DFT results

- the first transition state in the aqueous cleavage of the Si-C bond of Si(OH)2F-CH3 (a cluster model of a low-k organosilicate) by OH⁻, 3 further explicit waters, etchant at 1 mol/L, associative path; at this point: Si-O forms and H transfer: B3LYP-D4/C-PCM distance between the central Si and the leaving C 1.856 Å, imaginary frequency magnitude 134 cm⁻¹, forming Si–O bond distance 2.469 Å, angle between the incoming and leaving groups at the reaction center 84 °